Calculated properties

[r2SCAN] VNbO4(110) slab in C2/c, slab thickness = 8.8 Å: largest spin moment on one atom = 1.600 μB
[HSE06] Zr2MnPt9 in P4/mmm, neutral N interstitial, 24-atom cell (remark: doubtful: the result may have an error that comes from the set-up or the analysis): largest spin moment on one atom = 3.997 μB
[LDA] VMoF6 in R-3: largest spin moment on one atom = 2.306 μB
[HSE06] MnSbS2Cl(010) slab in Pnma, slab thickness = 7.5 Å (remark: not the ground state): largest spin moment on one atom = 4.516 μB
[PBEsol+SOC] NaCeSe2 in R-3m, (11-20) surface, 12.7 Å film (remark: doubtful: differences from other cells or methods may come from unequal k-meshes, smearings or other settings): largest spin moment on one atom = 0.956 μB, largest orbital moment on one atom, in size = 0.748 μB
[PBEsol] Rb2OsF6 in P-3m1, neutral missing Rb atom (VRb), 27 atoms per supercell (remark: doubtful: the cell's symmetry or starting geometry may have kept it from a lower structure): largest spin moment on one atom = 1.289 μB
[rVV10] Cr2Se2ClI in Pmm2: largest spin moment on one atom = 2.919 μB
[r2SCAN] ZnVO3(001) slab in Pnma, slab thickness = 5.0 Å: largest spin moment on one atom = 0.781 μB
[EV93] Y2CuS2Te2O14 in P-1: largest spin moment on one atom = 0.641 μB
[HSE06] VSn3S8 in R-3m: largest spin moment on one atom = 1.243 μB
[HSE06] CsNiBr3 in P63/mmc: largest spin moment on one atom = 1.646 μB
[GAM] Ca2NiN2 in I4/mmm, In at the Ni position (InNi), 1 out of 6: largest spin moment on one atom = 0.937 μB
[LDA+U] SrPuO4(11-20) slab in R-3m, slab thickness = 3.9 Å: largest spin moment on one atom = 2.096 μB
[optB88-vdW] NiZnGeO4 in Cmcm (remark: not the ground state): largest spin moment on one atom = 1.595 μB
[r2SCAN] SrRuFeO6 in P312, Mn substituting for Fe, 1 in 6: largest spin moment on one atom = 2.586 μB
[HSE06] Mn3Al2B2(100) slab in Cmmm, slab thickness = 5.7 Å (remark: doubtful: the cells may differ in a second way, such as a distortion that only some of them made, so their differences needn't come from the stated change): largest spin moment on one atom = 4.001 μB
[vdW-DF2] K2H2MnOF5 in P21/m (remark: not the ground state): largest spin moment on one atom = 3.634 μB
[r2SCAN+D3(BJ)-ATM] Ca2VO3 in Immm: largest spin moment on one atom = 2.324 μB
[r2SCAN+D3(BJ)-ATM] LaBiAl2O6 in Imm2, Si at the Bi position (SiBi), 1 out of 4 (remark: doubtful: the result may have an error that comes from the set-up or the analysis): largest spin moment on one atom = 0.195 μB
[PBEsol] Ga2Al5BAs8 in Fmm2, neutral missing As atom (VAs) (site 2 of 4), 32 atoms per supercell: largest spin moment on one atom = 0.090 μB
[r2SCAN] Rb6Ag3Cr3Se2Cl16 in P1, intermediate pair configuration: largest spin moment on one atom = 2.901 μB
[HSE12] MoTlO4 in Cmmm: largest spin moment on one atom = 0.917 μB
[HSE12] K2OsBr6(001) slab in C2/m, slab thickness = 17.8 Å: largest spin moment on one atom = 1.517 μB
[r2SCAN] NpO2(110) slab in Fm-3m, slab thickness = 5.6 Å: largest spin moment on one atom = 3.086 μB
[HSEsol] TiVO4 in Imm2, (010) surface, 3.8 Å film (remark: doubtful): largest spin moment on one atom = 0.763 μB
[HSE06] SrFe2ZrO6 in Pmn21 (remark: not the ground state): largest spin moment on one atom = 4.102 μB
[WC] Ba2CrNbO6 in Fm-3m (remark: not the ground state): largest spin moment on one atom = 2.474 μB
[r2SCAN] Rb2VMnF6 in Fm-3m: largest spin moment on one atom = 4.593 μB
[revPBE0] NaMgSb in P4/nmm, Cd at the Na position (CdNa), x_Cd = 6.25%: largest spin moment on one atom = 0.191 μB
[PBEsol] monoclinic WO3 in P21/c, Zn at the W position (ZnW) (site 2 of 2), 1 out of 8 (remark: doubtful): largest spin moment on one atom = 0.798 μB
[N12] MnCu2TeO6 in R3: largest spin moment on one atom = 0.329 μB
[LDA] Ta2Nb3V2N7 in P3m1, Cl at the N position (Cl_N) (site 4 of 7), x_Cl = 14.3% (remark: doubtful): largest spin moment on one atom = 0.000 μB